Computed values

- SrAg2Se2 (space group C2/c): r2SCAN direction-averaged hole mass m_h (harmonic mean) 0.678 m₀